Calculated properties

ωB97M-V//PBE0-D3(BJ) run on gas-phase reaction ZnMe2(thf) → ZnMe2 + THF, thf: tetrahydrofuran (remark: not checked against measurements) finished: BDE_298 = 27.8 kJ/mol, reaction Gibbs free energy at 298 K and 1 bar = -15 kJ/mol, reaction Gibbs free energy at 500 K and 1 bar = -46 kJ/mol, reaction Gibbs free energy at 700 K and 1 bar = -76 kJ/mol
PBE0-D3(BJ) run on gaseous InF3(NH3) finished: In-F bond length (central atom to ligand) = 1.947 Å, In-N bond length (central atom to ligand) = 2.264 Å, partial charge on the central In from IAO population analysis = 1.62 e, q(In) of the central atom from Bader analysis = 2.05 e
r2SCAN+rVV10 run on Y/P co-doped tetragonal Hf0.5Zr0.5O2 (P42/nmc) with 9.38% Y and 9.38% P on the cation sites, zero pressure, one Hf13Zr13Y3P3O64 SQS (remark: the tetragonal cell is distorted, and is tetragonal only on average) finished: effective number of nearest neighbors of P = 4.0, mean interatomic distance from P to its bonded neighbors = 1.564 Å, effective number of nearest neighbors of O = 2.8, mean interatomic distance from O to its bonded neighbors = 2.018 Å
r2SCAN run on low-density a-InGaZnO4 model with ρ = 5.24 g·cm⁻³, Ga atom (bonded to 4 O; 2.75 Å from the defect) at interstitial H (charge -1; as H on metal; nearest metals Zn at 1.8 Å, In at 1.9 Å, Zn at 2.7 Å, Ga at 2.7 Å and In at 2.8 Å) (remark: such values missed their lab check; a learned potential made the glass; usually not the lowest form at this charge; includes a lasting rearrangement of the glass) finished: C_Q (e²qQ/h) of ⁷¹Ga = 19.0 MHz, ηQ = 0.73
PBE0-D3(BJ)//ωB97X-D3(BJ) run on gaseous IrCl(CO)3, name: tricarbonylchloroiridium (remark: not checked against measurements) finished: vertical ionization energy = 9.16 eV, adiabatic ionization potential = 9.04 eV, EA_v = 1.45 eV, AEA = 1.70 eV, vertical photodetachment energy of the anion = 1.92 eV
ωB97M-V//ωB97X-D3(BJ) run on the gas-phase dissociation CHClBr⁻ → CClBr⁻ + H (remark: not checked against measurements) finished: ΔE_diss(0 K) = 3.49 eV
PBEsol on r2SCAN+rVV10 geometries run on anatase TiO2 with 3 Ge for Ti in 8 formula units, one quasi-random cell, stress-free, space group P2, the ideal anatase cell's axes a ≤ b (remark: not checked against measurements) finished: average a-axis dynamical effective charge of oxygen = -2.71 e, bb component of the Born effective charge tensor averaged over O sites = -2.71 e, average c-axis Born charge of oxygen = -2.52 e
rev-vdW-DF2 run on the reaction WI2* → WI* + I* on W(110) (remark: this method puts whole depositions too far uphill; a bond is so stretched that an adsorbate may be little more than its pieces; a pose with a barely broken bond is lower) finished: reaction energy for separately adsorbed reactants and products = 0.22 eV
ωB97M-V//ωB97X-D3(BJ) run on gaseous RhMe3⁻, anion of: trimethylrhodium finished: ground-state multiplicity = 2
r2SCAN+rVV10 run on wurtzite GaN with Ca on 16.7% of the cation sites and Zr on 16.7% of the cation sites, stress-free, one quasi-random Ga32Ca8Zr8N48 cell, single domain finished: e33 (clamped-ion) = -0.82 C/m², internal-relaxation part of the piezoelectric stress coefficient e33 = 2.31 C/m², elastic stiffness coefficient C33, clamped-ion contribution = 348 GPa
a mean-field microkinetic model on RPBE//rev-vdW-DF2 (worse than guessing on published processes) run on thermal NiSi ALD on the Ni/Si termination of NiSi(111) with an added H2 pulse after each Ni(iPr-dad)2/SiCl4 sequence, doses: 10 Pa for 2 s then 100 Pa for 10 s then 100 Pa for 10 s, with 5 s purges, iPr-dad: 1,4-diisopropyl-1,4-diazabutadiene (remark: this model missed its lab check; growth from the precursor alone may be false; the model has no sink for the precursor's carbon, so any that stays limits growth; no growth of NiSi; that may be false, as this functional puts deposition too far uphill) finished: net Ni GPC at 100 °C = 0.00 atoms/nm², net Si GPC at 100 °C = 0.00 atoms/nm², net Ni GPC at 200 °C = 0.00 atoms/nm², net Si GPC at 200 °C = 0.00 atoms/nm², net Ni GPC at 300 °C = 0.00 atoms/nm², net Si GPC at 300 °C = 0.00 atoms/nm²
r2SCAN+rVV10 run on SiN:H (Si-rich, amorphous, H content 13 at.%, model Si52N56H16), reaction Si-N + NH3 → Si-NH2 + H-N of one molecule with one Si-N bond, at one 1.78 Å bond picked as typical, with the attacked Si bonded to 3 N and 1 Si, and the leaving N to 3 Si at angles of 116° and 122° to the bond, at the transition state (remark: the glass is a bond-switching model; the attacked bond doesn't fully break) finished: net charge on the attacked Si by Bader partitioning = 2.53 e, net atomic charge of the leaving N from Bader analysis = -2.15 e, Bader charge of the nitrogen from the molecule = -1.46 e, Bader charge on the transferred H atom = 0.50 e
r2SCAN on r2SCAN+rVV10 geometries run on bare Ir(111), surface Ir atom (bonded to 9 Ir, and to O of the adsorbate; 0.1 Å above the adsorbate-free surface's top heavy atom) beside intact adsorbed EtCOOH, coverage 0.98 per nm² finished: Bader effective charge of iridium in the ground state = 0.15 e, final-state partial charge on Ir from Bader analysis, including the charge of the core hole = -0.01 e
r2SCAN+rVV10 run on amorphous TiO2 surface with an OH density of 4.1 nm⁻², reaction O-H* + Ru(EtCp)2 → O-Ru(EtCp)* + EtCpH (Ru(EtCp)2 = bis(ethylcyclopentadienyl)ruthenium) at a full inhibitor layer of pyridine (bound by pyridine + H* → C5H6N*; 1.4 per nm²), less one molecule per cell,, surface cell area 1.46 nm² (remark: one patch of a glass that a learned potential made) finished: q_Bader of the reacting H atom at the transition state = 0.41 e, q_Bader of the reacting Ru atom at the transition state = 0.86 e, q_Bader of the reacting C atom at the transition state = -0.18 e
LC-ωPBE-D3(BJ)/SMD//B3LYP-D4 with no outer waters run on aqueous conversion of [Ti(OH)4(H2O)2] and C3H7NO3 into [Ti(C3H6NO3)(OH)3(H2O)] with elimination of 2 H2O, ligand, in any protonation state: L-serinate (remark: not checked against measurements, and ωB97M-V/SMD's mean absolute error on binding constants is 8.1 log units) finished: log K at 25 °C = 9.5
B2GP-PLYP-D3(BJ)//ωB97X-D3(BJ) run on gas-phase dissociative ionization e⁻ + LaEtCl2 → LaEtCl⁺ + Cl + 2 e⁻ (remark: not checked against measurements) finished: thermochemical threshold Eth(0 K) = 10.66 eV